Formula  System  Functional  Remark  Result
the gas-phase ligand exchange TaH3I2 + SiH4 → TaH4I + SiH3I  -  PBE0-D3(BJ)//ωB97X-D3(BJ)  not checked against measurements  reaction enthalpy at 298 K 116.9 kJ/mol
gas-phase protolysis MoH2(EtCp)2 + N2H4 → MoH2(NH2NH)(EtCp) + EtCpH  EtCpH: 1-ethylcyclopentadiene  PBE0-D3(BJ)//ωB97X-D3(BJ)  the same calculation in ωB97M-V missed its lab check on transition metals' reaction enthalpies  reaction enthalpy at 298 K 148.2 kJ/mol
gas-phase abstraction MoH2(EtCp)2 + H → MoH(EtCp)2 + H2  -  ωB97M-V//ωB97X-D3(BJ)  this method missed its lab check on transition metals' reaction enthalpies  reaction enthalpy at 298 K -155.4 kJ/mol; Gibbs energy of reaction at 100 °C and 1 bar -162.3 kJ/mol; Gibbs energy of reaction at 200 °C and 1 bar -164.0 kJ/mol; Gibbs energy of reaction at 300 °C and 1 bar -165.7 kJ/mol; Gibbs energy of reaction at 400 °C and 1 bar -167.3 kJ/mol
the gas-phase insertion BCl3 + GeH2 → BCl2GeH2Cl  -  r²SCAN-D4//ωB97X-D3(BJ)  -  reaction enthalpy at 298 K -159.9 kJ/mol
gas-phase protonolysis MoO2F2 + (CH3)3CNH2 → MoO2((CH3)3CNH)F + HF  -  ωB97M-V//ωB97X-D3(BJ)  this method missed its lab check on transition metals' reaction enthalpies  reaction enthalpy at 298 K 21.5 kJ/mol; Gibbs energy of reaction at 100 °C and 1 bar 32.0 kJ/mol; Gibbs energy of reaction at 200 °C and 1 bar 35.3 kJ/mol; Gibbs energy of reaction at 300 °C and 1 bar 38.5 kJ/mol; Gibbs energy of reaction at 400 °C and 1 bar 41.6 kJ/mol
homogeneous gas-phase protolytic reaction between Al(NH2)F2 and NH3 producing Al(NH2)2F and HF  -  PW6B95-D3(BJ)//ωB97X-D3(BJ)  -  reaction enthalpy at 298 K 92.2 kJ/mol
homogeneous gas-phase protolytic reaction between HfF4 and CH3SH producing Hf(CH3S)F3 and HF  -  r²SCAN-D4//ωB97X-D3(BJ)  the same calculation in ωB97M-V missed its lab check on transition metals' reaction enthalpies  reaction enthalpy at 298 K 96.0 kJ/mol
homogeneous gas-phase protolytic reaction between SiH(CH3)2(NH2) and NH3 producing SiH(CH3)(NH2)2 and CH4  -  ωB97M-V//ωB97X-D3(BJ)  -  reaction enthalpy at 298 K -66.1 kJ/mol; Gibbs energy of reaction at 100 °C and 1 bar -64.4 kJ/mol; Gibbs energy of reaction at 200 °C and 1 bar -64.1 kJ/mol; Gibbs energy of reaction at 300 °C and 1 bar -63.7 kJ/mol; Gibbs energy of reaction at 400 °C and 1 bar -63.4 kJ/mol
the gas-phase protolysis W(NH2)2Br3 + NH3 → W(NH2)3Br2 + HBr  -  ωB97M-V//ωB97X-D3(BJ)  this method missed its lab check on transition metals' reaction enthalpies; strong spin-orbit coupling is left out  reaction enthalpy at 298 K 22.2 kJ/mol; Gibbs energy of reaction at 100 °C and 1 bar 23.3 kJ/mol; Gibbs energy of reaction at 200 °C and 1 bar 23.0 kJ/mol; Gibbs energy of reaction at 300 °C and 1 bar 22.4 kJ/mol; Gibbs energy of reaction at 400 °C and 1 bar 21.7 kJ/mol
Sc(N(CH3)2)3 + SiH4 → Sc(N(CH3)2)2(SiH3) + HN(CH3)2 (silylation, gas phase)  -  PW6B95-D3(BJ)//ωB97X-D3(BJ)  not checked against measurements  reaction enthalpy at 298 K 87.3 kJ/mol
the gas-phase abstraction Sc(Me-amd)3 + OH → Sc(CH3NC(CH2)NCH3)(Me-amd)2 + H2O  Me-amd: N,N'-dimethylacetamidinate  PBE0-D3(BJ)//ωB97X-D3(BJ)  the same calculation in ωB97M-V missed its lab check on transition metals' reaction enthalpies  reaction enthalpy at 298 K -88.8 kJ/mol
Ir(C2H4)(acac) + HI → IrH(C2H4)(acac)I (gas phase, oxidative addition)  acac: acetylacetonate  PW6B95-D3(BJ)//ωB97X-D3(BJ)  the same calculation in ωB97M-V missed its lab check on transition metals' reaction enthalpies  reaction enthalpy at 298 K -221.4 kJ/mol
homogeneous gas-phase protolytic reaction between Ru(NH2)2Cl2 and NH3 producing Ru(NH2)3Cl and HCl  -  PW6B95-D3(BJ)//ωB97X-D3(BJ)  the same calculation in ωB97M-V missed its lab check on transition metals' reaction enthalpies  reaction enthalpy at 298 K 48.3 kJ/mol
the gas-phase ligand exchange Hf(N(CH3)2)3Cp + AlCl3 → Hf(N(CH3)2)2CpCl + Al(N(CH3)2)Cl2  -  PW6B95-D3(BJ)//ωB97X-D3(BJ)  not checked against measurements  reaction enthalpy at 298 K -65.9 kJ/mol
the gas-phase protolysis Pt(CH3O)F5 + CH3OH → Pt(CH3O)2F4 + HF  -  PBE0-D3(BJ)//ωB97X-D3(BJ)  the same calculation in ωB97M-V missed its lab check on transition metals' reaction enthalpies; a species has a lower, rearranged form; strong spin-orbit coupling is left out  reaction enthalpy at 298 K -114.4 kJ/mol
SiH2Cl2 silylation of the tantalum precursor Ta((CH3)3CN)(N(CH3)2)3 in the gas phase, forming Ta((CH3)3CN)(N(CH3)2)2(SiHCl2) and releasing HN(CH3)2  -  r²SCAN-D4//ωB97X-D3(BJ)  not checked against measurements  reaction enthalpy at 298 K 57.0 kJ/mol